Simulation summary

Crystal	Symmetry	System	Theory	Remark	Result
monoclinic HfO₂(1̄11) hydroxylated to 2.3 bridged and 2.3 terminal OH groups/nm²	-	reacted Zr(NMe2)4 (split into C6H18N3Zr (on Hf and O) and C2H7N (with H from the slab, with no bond to the surface)), adsorbed at a surface density of 0.76 × 10¹⁴ per cm²	r²SCAN on r²SCAN+rVV10 geometries	other products may be lower	adsorption-induced vacuum level shift ΔE_vac (relative to the surface without adsorbate) -0.59 eV
polar orthorhombic Hf₀.₅Zr₀.₅O₂ (space group Pca2₁)	-	epitaxially strained to the (001) plane of the polar phase at 0% biaxial strain, in its own lowest-energy orientation, single Hf₁₆Zr₁₆O₆₄ SQS	r²SCAN+rVV10	-	average Bader charge of Hf 2.73 e; average Bader charge of Zr 2.69 e; average Bader charge of O -1.36 e
Si₀.₅Ge₀.₅(100)-(2×1):H surface with one H bonded to each dimer atom	-	recoil ejection of GeH from the surface, kick 25° from the outward normal at a random open azimuth to the group GeH as a whole, which has 2 Ge-Ge and 1 Ge-Si bonds to the surface and whose Ge lies 1.45 Å below the highest atom, 1.22 nm² cell at 0 K, one trajectory after a recoil of 8.49 eV	r²SCAN molecular dynamics	-	GeH center-of-mass kinetic energy along the surface normal at 156.62 fs 0.65 eV; GeH center-of-mass kinetic energy along the surface normal at 196.4 fs 0.54 eV
a-SiOCN containing 11 at.% H (Si₄₀O₄₀N₁₈C₁₀H₁₄ cell)	-	reaction Si-N + H2 → Si-H + H-N of one molecule with one Si-N bond, at a representative 1.77 Å Si–N bond, attacked Si coordinated by 1 O, 2 N and 1 C, leaving N by 3 Si at 107° and 122° to the bond	r²SCAN+rVV10	barely checked against measurements; the glass is a bond-switching model; probably about 0.2 eV too low, to judge by coupled cluster on molecules; the attacked bond doesn't fully break	E(TS) − E(free molecule) − E(empty glass) 2.49 eV; reaction barrier measured from the molecule's most stable state beside the bond 1.15 eV
gaseous phenol	-	-	ωB97M-V//ωB97X-D3(BJ)	-	first vertical ionization energy 8.54 eV; IP_ad 8.32 eV
alpha-quartz silica	P3₂21	Ge_{Si} center, charge 0, atom: O with 1 Si at 1.62 Å and 1 Ge at 1.73 Å, 1.7 Å from the defect	DFT (r2SCAN)	-	QTAIM atomic charge of O in the ground state -1.46 e; defect-induced change in the Bader charge on oxygen 0.17 e
P42/nmc tetragonal Hf₀.₅Zr₀.₅O₂, Fe on 6.25% of cation sites, compensating O vacancies on 1.56% of O sites	-	zero stress, one Hf₁₅Zr₁₅Fe₂O₆₃ special quasirandom structure (SQS)	r²SCAN+rVV10	not checked against measurements	shortest edge length of the pseudo-cubic unit cell 5.062 angstrom; median of the three pseudocubic lattice parameters 5.071 angstrom; longest edge of the pseudocubic cell 5.177 angstrom
pristine (0001) facet of Co	-	ordered monolayer of the thiol C11H24S (R-SH → RS* + ½ H2, R = undecyl), 3.81 molecules/nm², 1 per cell	BEEF-vdW on rev-vdW-DF2 geometries	not checked against measurements	reaction energy per molecule relative to the uncoated surface and gas-phase molecules (negative = favorable) -1.89 eV; work function of the unfunctionalized surface 5.14 eV
amorphous Al₂O₃ with 7.2×10¹⁴ OH/cm²	-	reaction O-H* + AlMe2(OiPr) → O-AlMe2* + iPrOH (AlMe2(OiPr) = isopropoxodimethylaluminium) at a full inhibitor layer of aniline (bound by aniline + OH* → C6H6N* + H2O; 4.5 per nm²), in-plane cell area 1.11 nm²	r²SCAN+rVV10	not checked against measurements; a higher saddle may lie on the way; one patch of a glass that a learned potential made; the slab has a lower form	TS energy relative to separated reactants 2.25 eV; barrier height measured from the adsorbed state 2.78 eV; inhibitor-induced shift in transition-state energy (inhibited minus uninhibited surface, each at its best site) 4.67 eV
4H-silicon carbide	P6₃mc	Nᵢ center, spin-polarized, total moment 1 μB at charge state 0 and 0 μB at charge state -1, not the lowest-energy structure but a metastable one at charge state -1	hybrid DFT (HSE06)	such values missed their lab check	energy released on relaxing charge state 0 from the equilibrium geometry of charge state -1 to its own 1.03 eV; Huang–Rhys factor in charge state 0, starting from the geometry of charge state -1 23; effective phonon energy ħΩ in charge state 0, along the 0/-1 configuration coordinate 43 meV; energy released on relaxing charge state -1 from the equilibrium geometry of charge state 0 to its own 0.72 eV; Huang–Rhys factor in charge state -1, starting from the geometry of charge state 0 13; effective phonon energy ħΩ in charge state -1, along the 0/-1 configuration coordinate 52 meV
wurtzite AlN with Li on 4.17% of the cation sites and Ta on 4.17% of the cation sites	-	stress-free, one quasi-random Al44Li2Ta2N48 cell, single domain	hybrid DFT (HSE06)	the same calculation in r2SCAN+rVV10 missed its lab check	piezoelectric strain constant d33 7.4 pm/V; piezoelectric strain constant d31 -2.8 pm/V; piezoelectric strain constant d15 -2.6 pm/V; piezoelectric strain coefficient d33,f of a laterally clamped film, along c 5.50 pm/V
clean (100) surface of MgO	-	surface Mg atom (bonded to H and 5 O; level with the adsorbate-free surface's top heavy atom; one of 2 alike) beside intact adsorbed SiH3(NiPr2), adsorbed at a surface density of 0.71 × 10¹⁴ per cm²	PBEsol ΔSCF on r²SCAN+rVV10 geometries	its lab check passed, but had no case like this	Mg 2p3/2 binding energy shift relative to the substrate peak 0.42 eV